Computed values

Calculations on CsSeH in #11 with DFT-HSE06 yield a magnetic moment of 0.00 μB per atom.
With DFT-r2SCAN, we obtain for Pt8AsTe7 in #160 a theoretical band gap of 0.00 eV.
Calculations on the (120) surface plane of indium aluminum phosphide (InAlP2) in #33 with r2SCAN+rVV10 yield a surface energy of 0.89 J/m².
With r2SCANh, we obtain for Zn16IrP7N24 in #6 a theoretical band gap of 1.63 eV.
With DFT-r2SCAN, we obtain for lanthanum palladium silicide (La2Pd6Si) in #166 a theoretical band gap of 0.00 eV.
Calculations on the La2SnO2S3(131) surface in #62 with r2SCAN+rVV10 yield a surface energy of 0.85 J/m².
Calculations on nickel gallium carbide (Ni12Ga4C3) in #229 with DFT-r2SCAN yield a density of 8.38 g/cm³, a cohesive energy of 4.86 eV/atom and a states at Fermi level of 0.615 per eV per atom.
With r2SCAN+U, we obtain for strontium manganese molybdenum oxide (Sr2MnMoO6) in #14 a formation energy of -2.65 eV per atom.